Simulation summary

r²SCAN predicts that an N dangling bond (backed by three Ga) with Se in place of the N near the interface of Si3N4 on the polar faces of Al0.25Ga0.75N (1.0 Å into the Al0.25Ga0.75N from interface 2, the N face, (000-1), of Al0.25Ga0.75N against Si3N4) (remark: one site in one model; not checked against measurements) has a passivation reaction energy (negative if exothermic) exchanging atoms with trigonal Se and N2 molecules (Fermi level at mid-gap of Al0.25Ga0.75N) of -0.15 eV.